DFT results

r²SCAN gives the (100) surface plane of V2O3 in C2/m (14.9 Å film) a nearest-neighbor distance averaged over all atoms of 1.910 Å, an extent of the slab's atomic coordinates along the surface normal of 14.19 Å and a minimum atomic pair distance r_min of 1.772 Å.

DFT-LDA predicts that V3S2 in I4/mmm has an electronic density of states near the Fermi level (within about 0.2 eV) of 0.702 states/eV per atom.

DFT-LDA gives Hg3Se2Te in Cc (remark: doubtful: it includes the strain energy of another functional's geometry) a formation energy of -0.16 eV per atom.

r2SCAN+D3(BJ) gives a free-standing 2D crystal of MgCdI4 in P2/m (1 layer) an ionisation energy of 6.62 eV.

r²SCAN gives the (100) surface plane of MgPt5Ag2 in I4/mmm (9.8 Å film) an E_vac − EF of 4.89 eV.

BEEF-vdW predicts that Ge substituting for Sb in A15 V3Sb in Pm-3n (1 in 8) (remark: doubtful: it includes the strain energy of another functional's geometry) has a substitution energy of -0.38 eV.

r²SCAN gives the (110) surface of B2PAs in I-42d (8.2 Å film) an ionisation energy of 5.68 eV.

SOGGA predicts that a neutral gallium antisite on the tellurium site (Ga_Te) in MnGa2S3Te in P1 (35-atom cell) has a cell spin magnetic moment of 24 μB and a maximum local spin moment of 4.221 μB.

HSEsol gives Ni2Ge in P63/mmc (remark: doubtful: the cells may be in different spin or electronic states, so their differences needn't come from the stated change) an electronic density of states near the Fermi level (within about 0.4 eV) of 0.376 states/eV per atom.

GGA-PBEsol predicts that the (10-10) surface plane of ScGaAl2O6 in P-3m1 (5.4 Å film) has an ionisation energy of 6.44 eV.

HSE12s predicts that Ni3Fe in R-3m has an electronic density of states near the Fermi level (within about 0.2 eV) of 0.272 states/eV per atom, a spin polarization P close to the Fermi level of -29.50 % and a maximum local spin moment of 3.310 μB. Measurements on Ni3Fe (Pm-3m) find an ordered moment of 3 μB (for Fe, ordered alloy, approximate value, neutron scattering).

HSE predicts that the (110) surface plane of Sc5CoNi4 in P4/mmm (8.8 Å film) has an electronic density of states near the Fermi level (within about 0.2 eV) of 0.376 states/eV per atom, a spin polarization P close to the Fermi level of 24.66 % and a maximum local spin moment of 1.607 μB.

mBEEF gives the (100) surface of Rh2PdSn in I4/mmm (8.1 Å film) an E_vac − EF of 4.78 eV.

r²SCAN predicts that Cd substituting for Pd in Sc3Pd2Zn7 in C2/m (1 in 6) has a cell parameter a of 8.977 Å, a b of 5.179 Å, a c lattice constant of 8.988 Å, an average nearest-neighbor distance at the 6-coordinate dopant site of 2.698 Å and an atomic volume change ΔΩ/Ω0 of 1.006 %.

HSE predicts that La8As3PSe4 in C2 has an electronic density of states near the Fermi level (within about 0.4 eV) of 0.330 states/eV per atom.

AM05 predicts that Ir substituting for Co (12-fold site) in Co2Al5 in P63/mmc (1 in 8) (remark: doubtful: it includes the strain energy of another functional's geometry) has a substitution energy of -0.86 eV.

GGA-PBEsol predicts that Pd2AgCuIn in R3m has a volume per atom of 15.7 Å³/atom.

SevenNet-l3i5 (machine-learned potential) gives Ir4Al in I4/m a volume per atom of 14.4 Å³/atom.

r2SCAN+D3(BJ) gives a neutral missing strontium atom (v_Sr) in SrH2S2 in P-3m1 (45-atom cell) a cell spin magnetic moment of 2 μB.

GGA-PBEsol predicts that CaIrP in I41md has an elastic stiffness constant C33 of 231.2 GPa, an elastic stiffness constant C44 of 40.14 GPa, a Poisson's ratio (Voigt–Reuss–Hill average) of 0.350, a polycrystalline longitudinal sound velocity of 4.811 km s⁻¹, a polycrystalline transverse sound velocity of 2.311 km s⁻¹ and a Debye temperature ΘD from the average sound velocity of 290.9 K.

HSE gives neutral lithium in an interstitial position (Li_i) in ScAuO3 in Cmmm (30-atom cell, from the pure elements) (remark: doubtful: it includes the strain energy of another functional's geometry) a defect formation energy of -2.10 eV.

HSE12+SOC gives the (100) surface plane of YCu2Zn in Pnma (10.2 Å film) (remark: doubtful: it includes the strain energy of another functional's geometry) a surface energy per unit area of 1.36 J/m^2.

r2SCAN+rVV10 gives neutral hydrogen in an interstitial position (H_i) in MnCl2Br2 in P-1 (30-atom cell, from the pure elements) (remark: doubtful: it includes the strain energy of another functional's geometry) a defect formation energy of -0.68 eV.

PET-OMat-S (machine-learned potential) predicts that the (001) surface plane of Mn2VS4 in C2/m (10.4 Å film) has a surface energy per unit area of 1.11 J/m^2.